According to hybrid DFT (HSE06), Se-site I (I_Se) in Pb3S2Se (C2/c) (sublattice concentration 1/6) (remark: doubtful) has a substitution energy of 0.89 eV. According to HSEsol, a neutral Zn vacancy (8-fold site) in Pd4Zn2SnGe (P4/mmm) (32-atom cell) has a DOS near E_F (about ±0.4 eV) of 0.316 states/eV per atom. At the hybrid DFT (HSE06) level, a (100)-oriented surface of SrCrNiP2 (I-4m2) (7.6 Å thick layer) (remark: doubtful: it includes the strain energy of another functional's geometry) shows a surface energy γ of 1.36 J/m^2. At the r2SCAN+D4 level, a (11-20)-oriented surface of ordered Hg0.5Zn0.5S0.75Te0.25 (P3m1) (4.0 Å thick layer) shows an ionisation energy of 5.92 eV. At the HSE03 level, a (100)-oriented surface of Ta6Nb (C2/m) (10.3 Å thick layer) shows a DOS near E_F (about ±0.2 eV) of 1.086 states/eV per atom. According to DFT (r2SCAN), P substituting for Se (site 2 of 3) in HgZn5Se3Te3 (P3m1) (1 in 12) has a length of lattice vector a of 4.200 Å, a unit cell dimension c of 20.86 Å, an average of the 4 shortest interatomic distances from the doping site of 2.338 Å and a relative change in volume per atom of -0.583 %. At the DFT-PBEsol level, the (10-10) surface of CrPdP (P-62m) (5.5 Å film) shows a surface energy γ of 1.57 J/m^2. At the vdW-DF-cx level, In-site Na (Na_In) in InN (sublattice concentration 1/24) (remark: doubtful: the moment doesn't fit the electron count, so bands are partly filled on this k-mesh) shows a net μ_spin per cell of 1.857 μ_B and a maximum local spin moment of 0.239 μ_B. According to LAK, Bi substituting for Sb in Pt5SnSb (P4/mmm) (1 in 4) has a DOS near E_F (about ±0.4 eV) of 0.361 states/eV per atom. According to DFT (r2SCAN), a (100)-oriented surface of CuZn2Al (I4/mmm) (5.6 Å thick layer) has a workfunction of 4.51 eV. According to vdW-DF3-opt2, a (010)-oriented surface of Sr2AgAl (P21/m) (4.7 Å thick layer) (remark: doubtful: it includes the strain energy of another functional's geometry) has a surface energy γ of 0.65 J/m^2. According to DFT-PBEsol, MnB2 (P6/mmm) has a length of lattice vector a of 2.987 Å and a unit cell dimension c of 2.882 Å. Measurements on MnB2 (P6/mmm) find a = 3.008 Å (C32). According to HISS, AsS2 (C2) has a computed smallest valence-to-conduction band gap at the same k-point of 3.527 eV and a directional harmonic mean hole mass ⟨1/m_h*⟩⁻¹ of 0.752 m0. At the HSE12s level, Zr3CrO (Cmcm) shows an atomic volume of 16.3 Å³ per atom. At the HSE06+D3 level, CdAt2 (P-3m1) shows a computed band gap of 2.20 eV. At the hybrid DFT (HSE06) level, La4Pd3PtP2As2O4 (Fmm2) (remark: doubtful: it includes the strain energy of another functional's geometry) shows a ΔE_mix vs. P4mm La2Pd2PAsO2 and P4mm La2Pt2PAsO2 of -9.084 meV per atom.